Computed values

Task: estimate the PET-OMat-S (machine-learned potential) result for Ni$_{4}$AgAl$_{5}$ in P4/mmm, #123.
Answer: lowest zone-centre optic mode frequency (negative when imaginary) 63.69 cm⁻¹

Q: What does GFN1-xTB (tight binding) give for η-Ti$_{3}$N$_{2}$ (P = 5 GPa)?
A: The lowest zone-centre optic mode frequency (negative when imaginary) is 150.1 cm⁻¹.

Q: What does PET-OMat-S (machine-learned potential) give for PdNiSn$_{2}$ in P4/mmm, #123?
A: The lowest zone-centre optic mode frequency (negative when imaginary) is 54.94 cm⁻¹.

Task: estimate the SevenNet-l3i5 (machine-learned potential) result for Pd$_{3}$Nb$_{2}$O$_{8}$ in P$\bar{1}$, #2.
Answer: lowest zone-centre optic mode frequency (negative when imaginary) 73.13 cm⁻¹

Task: estimate the r2SCAN meta-GGA result for Rb$_{2}$AgBi in Cmcm, #63.
Answer: lowest zone-centre optic mode frequency (negative when imaginary) 26.89 cm⁻¹

Q: What does CHGNet 0.3.0 (machine-learned potential) give for VGa in Cmcm, #63?
A: The lowest zone-centre optic mode frequency (negative when imaginary) is 49.06 cm⁻¹.

Q: What does MACE-MPA-0 (machine-learned potential) give for Mo$_{2}$Ru$_{4}$CuAl in R$\bar{3}$m, #166?
A: The lowest zone-centre optic mode frequency (negative when imaginary) is 84.80 cm⁻¹.

Q: What does DFT (PBEsol) give for BaCu$_{3}$O$_{4}$ in Cmmm, #65 (+3% uniaxial strain parallel to [001])?
A: The lowest zone-centre optic mode frequency (negative when imaginary) is 97.19 cm⁻¹.

Task: estimate the DFT (PBEsol) result for L12 Ni$_{3}$Co in Pm$\bar{3}$m, #221 (biaxial ε$_{∥}$ = +0.8%, (001) plane).
Answer: lowest zone-centre optic mode frequency (negative when imaginary) 202.9 cm⁻¹

Q: What does DFT (PBEsol) give for TaMo5Ir2 in P-4m2?
A: The lowest zone-centre optic mode frequency (negative when imaginary) is 89.31 cm⁻¹.

Task: estimate the r2SCAN+rVV10 result for Mo$_{2}$SSe$_{2}$Te in P3m1, #156.
Answer: lowest zone-centre optic mode frequency (negative when imaginary) 25.33 cm⁻¹

Q: What does r2SCAN+rVV10 give for HgCN2 in P21/c (+3% biaxial strain in the (010) plane, other dimensions held)?
A: The lowest zone-centre optic mode frequency (negative when imaginary) is 29.84 cm⁻¹.